{"compound": "orthorhombic platinum monosilicide", "system": "(001)-oriented surface, film thickness 8.9 Å", "method": "GGA-PBE", "workfunction [eV]": 4.81, "experiment": "PtSi (Pnma): work function 5.4 eV (300 K)"}
{"compound": "NiCuAl", "space_group": "No. 216", "system": "(110)-oriented surface, film thickness 5.9 Å", "method": "DFT-LDA", "workfunction [eV]": 4.66}
{"compound": "Zr2CSn MAX phase", "space_group": "No. 194", "system": "(11-20)-oriented surface, film thickness 8.4 Å", "method": "GGA-PBE", "workfunction [eV]": 3.48}
{"compound": "Co2PtNi2", "space_group": "R3m", "system": "(11-20) surface, 5.1 Å film", "method": "GGA-PBEsol", "workfunction [eV]": 4.75}
{"compound": "AgCuAl", "space_group": "No. 107", "system": "(100)-oriented surface, film thickness 14.2 Å", "method": "r2SCAN meta-GGA", "workfunction [eV]": 4.09}
{"compound": "orthorhombic nickel monogermanide", "system": "(010)-oriented surface, film thickness 7.0 Å", "method": "GGA-PBE", "workfunction [eV]": 4.56}
{"compound": "NbMoSe4", "space_group": "No. 8", "system": "two-dimensional (2D) nanosheet, 3-layer slab", "method": "GGA-PBE", "workfunction [eV]": 5.54}
{"compound": "IrPtSi2", "space_group": "No. 11", "system": "(010)-oriented surface, film thickness 7.1 Å", "method": "GGA-PBE", "workfunction [eV]": 4.87}